Simulation summary

clean GaAs(111)A-(2×2) surface, reaction Ga(CH3)3(g) → Ga(CH3)2* + CH3* (dissociative adsorption; Ga(CH3)2 goes to the As atom and CH3 to the Ga atom) at two bonded surface atoms (bare Ga and bare As), 1.66 nm² surface cell; transition-state theory on rev-vdW-DF2//r2SCAN+rVV10 (remark: r2SCAN+rVV10 missed its lab check on barriers); log10 of the rate of crossing the barrier in s⁻¹ (from the gas at 1 Torr, per free site, 400 °C): 0.7; log10 of the rate of crossing the barrier in s⁻¹ (from the gas at 1 Torr, per free site, 550 °C): 0.4; log10 of the rate of crossing the barrier in s⁻¹ (from the gas at 1 Torr, per free site, 700 °C): 0.3; log10 of the rate constant of crossing the barrier in s⁻¹ (from the adsorbed state, 400 °C): 9.7; log10 of the rate constant of crossing the barrier in s⁻¹ (from the adsorbed state, 550 °C): 10.0; log10 of the rate constant of crossing the barrier in s⁻¹ (from the adsorbed state, 700 °C): 10.2
bare (110) face of GaP, reaction As(CH3)3(g) → As(CH3)2* + CH3* (dissociative adsorption; As(CH3)2 goes to the P atom and CH3 to the Ga atom) at two bonded surface atoms (bare Ga and bare P), 1.25 nm² supercell; transition-state theory on RPBE//r2SCAN+rVV10 (remark: r2SCAN+rVV10 missed its lab check on barriers; a higher saddle may lie on the way); log10 of the rate of crossing the barrier in s⁻¹ (from the gas at 1 Torr, per free site, 400 °C): -14.4; log10 of the rate of crossing the barrier in s⁻¹ (from the gas at 1 Torr, per free site, 550 °C): -11.4; log10 of the rate of crossing the barrier in s⁻¹ (from the gas at 1 Torr, per free site, 700 °C): -9.4; log10 of the rate constant of crossing the barrier in s⁻¹ (from the adsorbed state, 400 °C): -3.9